MnRuNiAl in F-43m, +2.25% uniaxial strain along [001], other dimensions held
functional: SCAN+rVV10
density of states within about 0.2 eV of the Fermi energy: 0.476 states/eV per atom
⟨vF⟩: 1.828 10⁵ m/s
electron spin polarization in an energy window around EF: 79.01 %
largest atomic spin magnetic moment: 3.459 μ_B
strain energy per atom: 5.960 meV/atom
uniaxial stress (tension positive): 6.510 GPa